First-principles data

Task: estimate the HSE06-D3(BJ) on r2SCAN+rVV10 geometries result for a bilayer of SnSSe (S-Sn-Se from the bottom) on SnSSe (Se-Sn-S from the bottom) in AcB CaB stacking (sites labeled bottom to top, uppercase for anions and lowercase for cations) (remark: not checked against measurements).
Answer: electrostatic potential step (vacuum above minus below) -13.2 mV